First-principles data

| Crystal | Space group | Case | Theory | Remark | Result |
|---|---|---|---|---|---|
| Ga2Al3AsSb4 | Cm | - | DFT-PBEsol | - | hole effective mass mh* harmonically averaged over directions 0.108 m₀ |
| CaSrBa2Li4P4 | C2/m, no. 12 | under uniaxial strain of -0.75% in the [100] direction | DFT-r2SCAN | - | hole effective mass mh* harmonically averaged over directions 0.289 m₀ |
| Mg3SnSi2O8 | C2/m | +2% biaxial strain in the (100) plane | DFT-r2SCAN | - | hole effective mass mh* harmonically averaged over directions 2.427 m₀; energy relative to the unstrained structure 5.689 meV/atom; direction-averaged in-plane stress σip (positive for tension) 3.927 GPa |
| Al2S3 | Imm2, no. 44 | - | WC | - | hole effective mass mh* harmonically averaged over directions 1.107 m₀ |
| Pb3BaS4 | Cmmm, no. 65 | - | DFT-PBEsol | doubtful | hole effective mass mh* harmonically averaged over directions 0.138 m₀ |
| C4H8N10O8 | P-1, no. 2 | - | TASK | doubtful | hole effective mass mh* harmonically averaged over directions 7.597 m₀ |
| Mg2CaS3 | C2/m, no. 12 | - | DFT-PBEsol | - | hole effective mass mh* harmonically averaged over directions 0.561 m₀; shear modulus (VRH average) 46.46 GPa; Hill-averaged Young's modulus 114.5 GPa; ν_VRH 0.232; longitudinal sound speed in the polycrystalline material 7.037 km/s |
| C6H18Cr2N12 | R-3, no. 148 | - | DFT-HSE06 | doubtful | hole effective mass mh* harmonically averaged over directions 6.223 m₀ |
| K2BrI | P4/mmm, no. 123 | - | DFT (LDA) | - | hole effective mass mh* harmonically averaged over directions 0.905 m₀; shear modulus (VRH average) 8.16 GPa; Hill-averaged Young's modulus 21.19 GPa; C11 28.43 GPa; C12 19.93 GPa |
| SrBi2O4 | C2/m | - | r2SCAN+D3(BJ) | doubtful | hole effective mass mh* harmonically averaged over directions 1.875 m₀ |
| GeH3BCl5PSn | P21/m | at 1 GPa | HSE06+D3(BJ) | doubtful | hole effective mass mh* harmonically averaged over directions 2.298 m₀ |
| KPH | P1, no. 1 | under uniaxial strain of -1.5% in the [100] direction | DFT-PBEsol | doubtful | hole effective mass mh* harmonically averaged over directions 1.578 m₀ |
| WCa3O6 | Fm-3m, no. 225 | - | DFT-r2SCAN | doubtful | hole effective mass mh* harmonically averaged over directions 1.528 m₀ |
| Sr2LuBiO6 | C2/m | -0.8% biaxial strain in the (010) plane | DFT-PBEsol | doubtful | hole effective mass mh* harmonically averaged over directions 1.432 m₀ |
| GeC | R3m, no. 160 | - | GFN1-xTB (tight binding) | - | hole effective mass mh* harmonically averaged over directions 0.496 m₀ |
| cubic pyrochlore Ta2Ca2O7 | - | under uniaxial strain of +0.5% in the [110] direction | DFT-r2SCAN | - | hole effective mass mh* harmonically averaged over directions 1.704 m₀; energy relative to the unstrained structure 0.219 meV/atom; longitudinal stress in uniaxial tension (+) or compression (−) 1.346 GPa |
| Cd6S2Se3Te | Pm, no. 6 | under uniaxial strain of +0.8% in the [001] direction | PBEsol+D3 | - | hole effective mass mh* harmonically averaged over directions 0.185 m₀ |
| Zr3GeO8 | I-42m, no. 121 | - | DFT-r2SCAN | - | hole effective mass mh* harmonically averaged over directions 2.001 m₀ |
| AuCs2H5 | I4mm, no. 107 | biaxially strained by -1% in the (001) plane | MS2 | - | hole effective mass mh* harmonically averaged over directions 1.495 m₀; energy relative to the unstrained structure 0.389 meV/atom; direction-averaged in-plane stress σip (positive for tension) -0.175 GPa |
| C3H9ClSi | P21/m, no. 11 | +5.4% shear deformation between [001] and [010] | HSE06+D3 | doubtful | hole effective mass mh* harmonically averaged over directions 2.327 m₀ |
| HgZnCdMgTe4 | Pmm2, no. 25 | - | AM05 | - | hole effective mass mh* harmonically averaged over directions 0.178 m₀ |
| BaSr2MgTe4 | P2/m | - | DFT-PBEsol | - | hole effective mass mh* harmonically averaged over directions 0.299 m₀; shear modulus (VRH average) 19.87 GPa; Hill-averaged Young's modulus 50.51 GPa; ν_VRH 0.271; longitudinal sound speed in the polycrystalline material 3.563 km/s |
| orthorhombic tridymite (SiO2) | C2221, no. 20 | - | DFT-HSE06 | doubtful | hole effective mass mh* harmonically averaged over directions 2.132 m₀ |
| C10H6Tl2F4N4 | C2/m, no. 12 | at a pressure of 4 GPa | PBEsol+D3(BJ) | doubtful | hole effective mass mh* harmonically averaged over directions 1.993 m₀ |
| C10H8N2S2 | P21/c, no. 14 | at a pressure of 1.5 GPa | rVV10 | - | hole effective mass mh* harmonically averaged over directions 1.100 m₀ |
| H4MnO2Cl2 | C2/m | +3% uniaxial strain along [001] | LDA+U | not the ground state; doubtful | hole effective mass mh* harmonically averaged over directions 1.340 m₀ |
| C2As2O6S2 | C2/c, no. 15 | at a pressure of 6 GPa | r2SCAN+D4+SOC | - | hole effective mass mh* harmonically averaged over directions 0.816 m₀ |
| Zn3Al2S5Se | R3 | +2% biaxial strain in the (0001) plane | DFT-PBEsol | - | hole effective mass mh* harmonically averaged over directions 1.218 m₀; median optical transition energy 5.986 eV; energy relative to the unstrained structure 4.403 meV/atom; direction-averaged in-plane stress σip (positive for tension) 1.851 GPa |
| TlIrNbLi | F-43m, no. 216 | in the LiNbIrAl lattice | vdW-DF-C09 | - | hole effective mass mh* harmonically averaged over directions 0.235 m₀; shear modulus (VRH average) 81.62 GPa; Hill-averaged Young's modulus 222.9 GPa; C11 335.5 GPa; C12 247.1 GPa |
| C8H6N2S6 | P21/c | at 0.5 GPa | rVV10 | - | hole effective mass mh* harmonically averaged over directions 0.902 m₀ |
| SnCdK2Cl6 | R3, no. 146 | - | DFT-r2SCAN | - | hole effective mass mh* harmonically averaged over directions 0.949 m₀; shear modulus (VRH average) 7.98 GPa; Hill-averaged Young's modulus 21.88 GPa; C11 45.32 GPa; C12 28.92 GPa |
| Mg3SSe2 | P3m1, no. 156 | - | MVS | - | hole effective mass mh* harmonically averaged over directions 0.873 m₀ |